{"compound": "In-Ga-O in the amorphous phase (In:Ga at. ratio 2:1)", "system": "O atom (bonded to 2 In and 1 Ga; 2.92 Å from the defect) at an O vacancy (charge 0; the missing O was bonded to 2 In and 1 Ga; nearest metals Ga at 1.7 Å, In at 1.9 Å, In at 2.4 Å, In at 3.0 Å and Ga at 3.1 Å)", "method": "DFT (r2SCAN)", "remark": "not checked against measurements; a learned potential made the glass; with the core hole its sign may differ", "initial-state O 1s core-level binding energy shift relative to the O average in the defect-free film [eV]": 0.23, "ΔE_B(O 1s, initial state) with respect to the same site in the defect-free cell [eV]": 0.19}
{"compound": "amorphous InGaZnO4", "system": "O atom (bonded to 2 In, 1 Ga and 1 Zn; 3.69 Å from the defect) at an O vacancy with one H 4.0 Å away (charge -1; as H on metal; the missing O was bonded to 1 In, 1 Ga and 1 Zn; the metals nearest to the vacant site are Ga at 1.4 Å, In at 1.7 Å, Zn at 2.2 Å, Zn at 3.3 Å and In at 3.5 Å)", "method": "DFT (r2SCAN)", "remark": "not checked against measurements; a learned potential made the glass; metals trap two of the electrons, and in HSE06 such forms are almost never as stable as charge +1; without the cell's charged background, about 0.2 eV higher per unit of positive charge; with the core hole its sign may differ", "initial-state O 1s core-level binding energy shift relative to the O average in the defect-free film [eV]": -0.20, "ΔE_B(O 1s, initial state) with respect to the same site in the defect-free cell [eV]": 0.08}
{"compound": "amorphous phase of In-Ga-Zn-O with 3:2:1 cation stoichiometry", "system": "O atom (bonded to 4 In; 3.58 Å from the defect) at interstitial H (charge +1; as a hydroxyl; nearest metals Zn at 2.4 Å, In at 2.5 Å, Zn at 2.5 Å, Ga at 2.6 Å and Zn at 2.7 Å)", "method": "DFT (r2SCAN)", "remark": "not checked against measurements; a learned potential made the glass; without the cell's charged background, about 0.2 eV higher per unit of positive charge; with the core hole its sign may differ", "initial-state O 1s core-level binding energy shift relative to the O average in the defect-free film [eV]": 0.08, "ΔE_B(O 1s, initial state) with respect to the same site in the defect-free cell [eV]": 0.08}
{"compound": "Ga-Zn-O in the amorphous phase (Ga:Zn at. ratio 2:1)", "system": "O atom (bonded to 3 Ga; 2.91 Å from the defect) at an O vacancy with one H 3.0 Å away (charge -1; as H on metal; the missing O was bonded to 2 Ga and 2 Zn; the metals nearest to the vacant site are Ga at 1.1 Å, Ga at 1.7 Å, Zn at 2.5 Å, Ga at 3.2 Å and Zn at 3.4 Å)", "method": "DFT (r2SCAN)", "remark": "not checked against measurements; a learned potential made the glass; metals trap two of the electrons; includes a lasting rearrangement of the glass; without the cell's charged background, about 0.2 eV higher per unit of positive charge; with the core hole its sign may differ", "initial-state O 1s core-level binding energy shift relative to the O average in the defect-free film [eV]": -0.22, "ΔE_B(O 1s, initial state) with respect to the same site in the defect-free cell [eV]": 0.41}
{"compound": "amorphous In-Ga oxide (In:Ga = 1:2)", "system": "O atom (bonded to 3 Ga; 2.90 Å from the defect) at an O vacancy (charge 0; the missing O was bonded to 3 Ga; nearest metals Ga at 1.6 Å, Ga at 1.7 Å, Ga at 2.3 Å, Ga at 2.9 Å and Ga at 3.1 Å)", "method": "DFT (r2SCAN)", "remark": "not checked against measurements; a learned potential made the glass; with the core hole its sign may differ", "initial-state O 1s core-level binding energy shift relative to the O average in the defect-free film [eV]": 0.03, "ΔE_B(O 1s, initial state) with respect to the same site in the defect-free cell [eV]": -0.07}
{"compound": "In-Ga-O in the amorphous phase (In:Ga at. ratio 1:5)", "system": "O atom (bonded to 1 In and 2 Ga; 1.62 Å from the defect) at interstitial H (charge -1; as a hydroxyl; nearest metals Ga at 2.2 Å, Ga at 2.4 Å, In at 2.7 Å, In at 3.0 Å and Ga at 3.2 Å)", "method": "DFT (r2SCAN)", "remark": "not checked against measurements; a learned potential made the glass; metals trap two of the electrons, and in HSE06 such forms are almost never as stable as charge +1; includes a lasting rearrangement of the glass; without the cell's charged background, about 0.2 eV higher per unit of positive charge; with the core hole its sign may differ", "initial-state O 1s core-level binding energy shift relative to the O average in the defect-free film [eV]": -0.24, "ΔE_B(O 1s, initial state) with respect to the same site in the defect-free cell [eV]": -0.14}
{"compound": "Ga-Zn-O in the amorphous phase (Ga:Zn at. ratio 1:5)", "system": "O atom (bonded to 4 Zn; 3.27 Å from the defect) at interstitial H (charge +1; as a hydroxyl; nearest metals Zn at 2.5 Å, Ga at 2.5 Å, Zn at 2.5 Å, Zn at 2.6 Å and Zn at 2.7 Å)", "method": "DFT (r2SCAN)", "remark": "not checked against measurements; a learned potential made the glass; without the cell's charged background, about 0.2 eV higher per unit of positive charge; with the core hole its sign may differ", "initial-state O 1s core-level binding energy shift relative to the O average in the defect-free film [eV]": 0.27, "ΔE_B(O 1s, initial state) with respect to the same site in the defect-free cell [eV]": 0.08}